Simulation summary

[HSE06-D3//r²SCAN+rVV10] ZnEt2 adsorbed on AlN(0001), with three F for every four top Al atoms, coverage 1.00 per nm², reacted: split into ZnC2H5 (on F) and C2H5 (on Al), 1 Zn-C bond opened (remark: not checked against measurements; the slab has an unscreened polarization field; other products may be lower): reactive adsorption energy from the gas (negative if exothermic) = -3.34 eV
[HSE06-D3//r²SCAN+rVV10] HBr adsorbed on GaN(10-10) with one NH2 on each top Ga and one H on each top N, coverage 1.01 per nm², reacted: split into Br (unbound) and H (on N), 1 Br-H bond opened (remark: not checked against measurements; other products may be lower): reactive adsorption energy from the gas (negative if exothermic) = -1.91 eV
[HSE06-D3//r²SCAN+rVV10] H2 precursor or reactant on an unpassivated β-Si3N4(0001) surface, coverage 0.67 per nm², reacted: split into H (on N) and H (on Si), 1 H-H bond opened (remark: not checked against measurements; the surface is metastable, as it has a lower form): reactive adsorption energy from the gas (negative if exothermic) = -2.33 eV
[r²SCAN+rVV10] N2O adsorbed on Si0.5Ge0.5(100)-(2×1), with one Cl on each dimer atom, coverage 0.82 per nm², reacted: split into N2 (unbound) and O (on Si), 1 N-O bond opened (remark: not checked against measurements; one random arrangement of the alloy; other products may be lower): reactive adsorption energy from the gas (negative if exothermic) = -4.22 eV
[rev-vdW-DF2] TaCl5 adsorbed on bare θ-TaN(0001), ending in Ta, coverage 1.12 per nm², reacted: split into TaCl3 (on Ta) and 2 × Cl (on Ta), 2 Ta-Cl bonds opened (remark: the same calculation in r2SCAN+rVV10 missed its lab check; the surface is metastable, as it has a lower form; other products may be lower): reactive adsorption energy from the gas (negative if exothermic) = -6.64 eV
[RPBE-D3//r²SCAN+rVV10] Cl2/aminated m-HfO2(001) (3.8 μ-NH2 and 3.8 μ-OH per nm²), coverage 0.95 per nm², reacted: split into Cl (on Hf) and Cl (on N), 1 Cl-Cl bond opened (remark: not checked against measurements; the surface is metastable, as it has a lower form; other products may be lower): reactive adsorption energy from the gas (negative if exothermic) = -1.09 eV
[ωB97M-V//r²SCAN+rVV10] acetic acid adsorbed on bare diamond(100), with symmetric dimers (2×1), coverage 0.99 per nm², reacted: split into C2H3O2 (on C) and H (on C), 1 O-H bond opened (remark: the same calculation in r2SCAN+rVV10 missed its lab check; other products may be lower): reactive adsorption energy from the gas (negative if exothermic) = -4.70 eV
[r²SCAN+rVV10] RuO4 adsorbed on Si(111), with one Cl on each top Si atom, coverage 0.87 per nm², reacted: split into RuO2Cl (with Cl from the surface, on Si) and 2 × O (on Si), 2 Ru-O bonds opened (remark: not checked against measurements; other products may be lower): reactive adsorption energy from the gas (negative if exothermic) = -5.14 eV
[rev-vdW-DF2//r²SCAN+rVV10] Cl2 on the unhydroxylated clean wz-ZnO(10-10) surface, coverage 0.75 per nm², reacted: split into 2 × Cl (on Zn), 1 Cl-Cl bond opened (remark: not checked against measurements; other products may be lower): reactive adsorption energy from the gas (negative if exothermic) = -1.31 eV
[rev-vdW-DF2//r²SCAN+rVV10] SiMe3Cl adsorbed on bare monoclinic ZrO2(001), coverage 0.93 per nm², reacted: split into SiC3H9 (on O) and Cl (on Zr), 1 Si-Cl bond opened (remark: not checked against measurements; the surface is metastable, as it has a lower form; other products may be lower): reactive adsorption energy from the gas (negative if exothermic) = -2.56 eV
[rev-vdW-DF2//r²SCAN+rVV10] NO adsorbed on Ge(100)-(2×1), with one OH and one H on each dimer, and every OH on the same side of the row, coverage 0.78 per nm², reacted: its N on 2 Ge, inserted into a surface bond, and in the surface 1 Ge-Ge bond opened (remark: not checked against measurements; other products may be lower): reactive adsorption energy from the gas (negative if exothermic) = -0.84 eV
[RPBE-D3//r²SCAN+rVV10] ZnEt2 adsorbed on GaAs(100)-(2×2), ending in As-S pairs, coverage 0.78 per nm², reacted: split into ZnC2H5 (on As and S) and C2H5 (on As), 1 Zn-C bond opened (remark: not checked against measurements; other products may be lower): reactive adsorption energy from the gas (negative if exothermic) = -1.99 eV
[HSE06-D3//r²SCAN+rVV10] H2O2 on the bare In2O3(111) surface, bixbyite structure, coverage 0.56 per nm², reacted: split into O2H (on In) and H (on O), 1 O-H bond opened (remark: other products may be lower): reactive adsorption energy from the gas (negative if exothermic) = -2.01 eV
[r²SCAN+rVV10] SiHCl3 adsorbed on bare Pt(111), coverage 0.94 per nm², reacted: split into SiCl3 (on Pt) and H (on Pt), 1 Si-H bond opened (remark: this method missed its lab check; other products may be lower): reactive adsorption energy from the gas (negative if exothermic) = -2.43 eV
[ωB97M-V//r²SCAN+rVV10] acetic acid adsorbed on bare amorphous Al2O3, coverage 0.90 per nm², reacted: split into C2H3O2 (on Al) and H (on O), 1 O-H bond opened (remark: not checked against measurements; one small patch, and a learned potential made the glass; other products may be lower): reactive adsorption energy from the gas (negative if exothermic) = -2.37 eV
[r²SCAN+rVV10] BCl3 on bare WC(0001) (W termination), coverage 1.14 per nm², reacted: split into BCl2 (on W) and Cl (on W), 1 B-Cl bond opened (remark: this method missed its lab check; other products may be lower): reactive adsorption energy from the gas (negative if exothermic) = -3.37 eV
[ωB97M-V//r²SCAN+rVV10] SiHCl3 adsorbed on fluorinated bixbyite Y2O3(111) with 3.1 bridging F per nm², coverage 0.52 per nm², reacted: split into SiHCl2 (on O and Y) and Cl (on Y), 1 Si-Cl bond opened (remark: not checked against measurements; other products may be lower): reactive adsorption energy from the gas (negative if exothermic) = -3.29 eV
[RPBE-D3//r²SCAN+rVV10] AlMe2(OiPr) adsorbed on fluorinated rutile SnO2(110), with 4.7 terminal F and 4.7 bridging F per nm², coverage 0.78 per nm², reacted: split into AlC3H7O (on F and O) and C2H6 (unbound), 2 Al-C bonds opened and 1 C-C bond formed (remark: not checked against measurements; electrons probably enter the slab's conduction band, so it's sensitive to the cell and method; depends on the slab's thickness; counts from the monomer, though the vapour can be largely dimers; other products may be lower): reactive adsorption energy from the gas (negative if exothermic) = -4.08 eV
[rev-vdW-DF2] GeH4 adsorbed on the W(110)(2×1)-O surface with O in threefold hollows at 1/2 ML, coverage 0.88 per nm², reacted: split into GeH3 (on W) and H (on W), 1 Ge-H bond opened (remark: not checked against measurements; other products may be lower): reactive adsorption energy from the gas (negative if exothermic) = -1.48 eV
[HSE06-D3//r²SCAN+rVV10] ZnEt2 adsorbed on bare GaP(110), coverage 0.80 per nm², reacted: split into ZnC2H5 (on P) and C2H5 (on Ga), 1 Zn-C bond opened (remark: the same calculation in r2SCAN+rVV10 missed its lab check; other products may be lower): reactive adsorption energy from the gas (negative if exothermic) = -1.99 eV
[rev-vdW-DF2//r²SCAN+rVV10] SiH2I2* on rutile TiO2(110) fluorinated with 5.2 on-top and 5.2 bridging F per nm², coverage 0.87 per nm², reacted: split into SiHF2I (with F2 from the surface, unbound) and HI (unbound), 1 Si-H and 1 I-Si bonds opened and 1 I-H bond formed (remark: not checked against measurements; electrons probably enter the slab's conduction band, so it's sensitive to the cell and method; depends on the slab's thickness; the surface is metastable, as it has a lower form; other products may be lower): reactive adsorption energy from the gas (negative if exothermic) = -1.91 eV
[HSE06-D3//r²SCAN+rVV10] SiHMe3 adsorbed on bare hexagonal La2O3(0001), coverage 0.83 per nm², reacted: split into SiC3H9 (on O) and H (on La), 1 Si-H bond opened (remark: not checked against measurements; other products may be lower): reactive adsorption energy from the gas (negative if exothermic) = -1.07 eV
[rev-vdW-DF2] SiH3(NMe2) adsorbed on bare RuO2(110), coverage 0.85 per nm², reacted: split into SiC2H7N (on O and Ru), H (on O) and H (on Ru), 2 Si-H bonds opened (remark: the same calculation in r2SCAN+rVV10 missed its lab check; other products may be lower): reactive adsorption energy from the gas (negative if exothermic) = -4.39 eV
[ωB97M-V//r²SCAN+rVV10] HBr on the bare GaSb(110) surface, coverage 0.63 per nm², reacted: split into Br (on Ga) and H (on Sb), 1 Br-H bond opened (remark: the same calculation in r2SCAN+rVV10 missed its lab check; other products may be lower): reactive adsorption energy from the gas (negative if exothermic) = -1.08 eV